Calculated properties

ωB97X-D3(BJ) gives gaseous ReO2F⁺ (doublet, cation of: fluorodioxorhenium) a ZPE of 0.237 eV.

RPBE//rev-vdW-DF2 gives WOI adsorbed on the W (110) facet (remark: the same calculation in rev-vdW-DF2 missed its lab check) a surface binding energy of the adsorbate, E_b (negative if bound) of -5.54 eV and a formation energy referenced to solid W and gas-phase HI, H2O and H2 of -2.14 eV.